## amorphous In-Zn-O with In:Zn = 1:3, In atom (bonded to 6 O at 2.19 to 2.30 Å), melt-quench model no. 4, without defects
HSE06 on r2SCAN geometries results
remark: such values missed their lab check, which had only other elements; a learned potential made the glass
¹¹⁵In quadrupolar coupling constant C_Q: 138 MHz

## CH3N(ads) on NbSi2(10-12) with Si termination
rev-vdW-DF2 results
remark: this method missed its lab check
formation energy w.r.t. CH4(g) + NH3(g) + H2(g): -0.16 eV

## (2×1)-reconstructed Si(100) surface with each dimer atom capped by a single F, etch step (*Si)2CF2 + HF(g) → (*Si)CHF2 + *SiF (HF breaking the C-Si back bond; once the site has reacted with 1 F2; C in place of the reacting Si atom), lateral cell size: 1.18 nm²
transition-state theory on HSE06-D3(BJ)//r2SCAN+rVV10 with a ωB97M-V cluster correction results
remark: r2SCAN+rVV10 missed its lab check on barriers
log₁₀ of the barrier-crossing rate (s⁻¹ per free site) from the gas phase at 25 °C and 1 Torr: -29.8
log₁₀ of the barrier-crossing rate (s⁻¹ per free site) from the gas phase at 250 °C and 1 Torr: -15.7
log₁₀ of the barrier-crossing rate (s⁻¹ per free site) from the gas phase at 600 °C and 1 Torr: -8.1
log10(k/s⁻¹) for barrier crossing from the adsorbed state at 25 °C: -24.0
log10(k/s⁻¹) for barrier crossing from the adsorbed state at 250 °C: -8.4

## ZrO2 (space group Pca21), Ge on Zr's site
r2SCAN with HSE06 band edges + a polaron self-interaction correction results
remark: a charge may not be stable; the host's gap may be too narrow; the carriers probably lie mostly on the host's atoms
charge-state transition level (+1/0) referenced to the VBM: 0.90 eV
charge-state transition level (+1/0) under the CBM: 4.60 eV

## OH-terminated α-cristobalite SiO2(101), 4.9 single SiOH/nm², reaction O-H* + SiMe(OMe)3 → O-SiMe(OMe)2* + MeOH (first ligand exchange), 1.63 nm² simulation cell
RPBE//r2SCAN+rVV10 results
remark: not checked against measurements
ΔE_ads before reaction (negative if bound): 0.02 eV
reaction energy after desorption of the gaseous product, relative to the separated reactants: -0.24 eV
ΔE_rxn from the separated reactants to the separated products, at the most favourable site found: -0.24 eV
reaction energy from separated reactants to adsorbed products, before desorption: -0.16 eV
energy required to desorb the gaseous product: -0.08 eV

## surface reaction CH2CHCCH_ads → CHCHCCH_ads + H_ads on CoSi2(110), Co/Si termination
harmonic transition-state theory on r2SCAN+rVV10//rev-vdW-DF2 results
remark: the same calculation in rev-vdW-DF2 missed its lab check on barriers
log10 kf(200 °C) in s⁻¹: 7.6
log10 kf(300 °C) in s⁻¹: 8.5
log10 kf(400 °C) in s⁻¹: 9.2
log10 of the reverse rate coefficient in s⁻¹ per surface site at 300 °C, for unit coverages of the reacting species: 5.2
log₁₀ of the surface reaction probability per collision from the gas phase at 300 °C: 0.0

## InGaZnO4 in the amorphous state, O atom (bonded to 2 Ga and 1 Zn at 1.82 to 2.10 Å), melt-quench model no. 2, without defects
HSE06 on r2SCAN geometries results
remark: such values missed their lab check; a learned potential made the glass
¹⁷O C_Q: 4.94 MHz

## clean AlN(10-10) slab, C atom (bonded to 2 C and O) of intact adsorbed acetylacetone (enol), coverage 1.08 × 10¹⁴ cm⁻²
HSE06 ΔSCF on r2SCAN+rVV10 geometries results
remark: not checked against measurements; at best metastable, as a reacted form is lower
ΔEb(C 1s) relative to the C site in an isolated Hacac molecule bonded to O and 2 C (non-H neighbors at 1.25, 1.43 and 1.50 Å): -2.01 eV

## HfO2 in the amorphous state, reaction Hf-O + CH3OH → Hf-OCH3 + H-O of one molecule with one Hf-O bond, mean from a sample of 2 typical bonds
rev-vdW-DF2 on r2SCAN+rVV10 geometries results
remark: barely checked against measurements; a learned potential made the glass; probably about 0.2 eV too low, to judge by coupled cluster on molecules; the search is unsure in glasses with a metal; many such bonds gave no path; the molecule may have easier ways to react; at some sites the attacked bond doesn't fully break; at some sites a higher saddle may lie on the way
saddle-point energy (isolated molecule + pristine glass taken as zero): 4.04 eV

## reaction 4/3 AlH3(N(CH3)3)(g) + MoCl4(g) → Mo(s) + 4/3 AlCl3(g) + 4/3 N(CH3)3(g) + 2 H2(g)
ωB97M-V with measured sublimation enthalpies results
remark: this method missed its lab check
reaction enthalpy ΔH at T = 298 K: -4.57 eV

## V_O in a-In-Ga-O (In:Ga = 1:1)
HSE06 (relaxed in HSE06) results
remark: a learned potential made the glass; not checked against measurements
SD over sites of the lowest one-hop vacancy diffusion barrier, charge state +2: 0.32 eV

## Sc-doped monoclinic ZrO2 (P21/c) with Sc on 12.5% of cation sites and charge-compensating vacancies on 3.12% of O sites, relaxed lattice parameters and positions (zero stress), one Zr28Sc4O62 SQS, no configurational averaging
r2SCAN+rVV10 results
mean Bader charge on Sc atoms: 2.11 e
mean Bader charge on Zr atoms: 2.67 e
mean Bader charge on O atoms: -1.34 e

## dissociative electron ionisation of an isolated FeF2(CO)2 molecule giving neutral FeF(CO)2, F⁺ and 2 outgoing electrons
PBE0-D3(BJ)//ωB97X-D3(BJ) results
remark: not checked against measurements; a ground state's spin is unsure
thermochemical reaction threshold ΔE(0 K): 21.77 eV

## free-standing α-PbO2-type (Pbcn) SnO2(110) slab with 5 cation layers, pristine surface, indexed using lattice parameters 4.7, 5.7 and 5.2 Å
r2SCAN+rVV10 results
remark: not checked against measurements; the k-mesh can miss a band edge
ionisation energy I (mean of top and bottom faces): 7.44 eV
mean electron affinity of the two faces: 5.74 eV
calculated energy gap (counting any surface states): 1.7 eV

## t-phase HfO2 (P42/nmc) with 6.25% B (cation-site basis) and 1.56% compensating O vacancies (O-site basis), relaxed lattice parameters and positions (zero stress), one Hf30B2O63 SQS, no configurational averaging
LDA results
remark: the same calculation in r2SCAN+rVV10 missed its lab check; the tetragonal cell is distorted, and is tetragonal only on average
ΔE vs. Pca2_1: 10.6 meV per formula unit

## aqueous conversion of [Zn(HO2)3(H2O)2]⁻ (trigonal bipyramidal, singlet, ligand bound by 3 O, protonated at O ×3) to [Zn(HO2)2(H2O2)(OH)]⁻ (tetrahedral, singlet, ligand bound by 2 O and 1 OH, protonated at O ×3 and coordinated O), balanced by liquid water; ligand, in any protonation state: peroxide
ωB97M-V/SMD//B3LYP-D4 with no outer waters results
remark: not checked against measurements
standard Gibbs energy change at 25 °C: -6.4 kJ/mol